Computed values

## BaPdBr5 (barium palladium bromide) (C2/c)
r2SCAN+rVV10 results
density of states at the Fermi energy: 0.053 per eV per atom

## Ca3Pt2Au (P4/mmm)
r2SCAN results
density of states at the Fermi energy: 0.30 per eV per atom

## Sr2ScHfO6 (C2/m)
r2SCAN results
density of states at the Fermi energy: 0.64 per eV per atom

## Ca-Au-Zn compound Ca2AuZn6 (P-3m1)
r2SCAN results
density of states at the Fermi energy: 0.48 per eV per atom

## Ca-Mg-Au compound CaMg3Au (P21/m)
r2SCAN results
density of states at the Fermi energy: 0.52 per eV per atom

## HfGaSi (hafnium gallium silicide) (Cmcm)
r2SCAN results
density of states at the Fermi energy: 0.36 per eV per atom

## Ta-V-Pd compound Ta6VPd (I4/mmm)
r2SCAN results
density of states at the Fermi energy: 0.74 per eV per atom

## Zr3C2O (C2/m)
r2SCAN results
density of states at the Fermi energy: 0.26 per eV per atom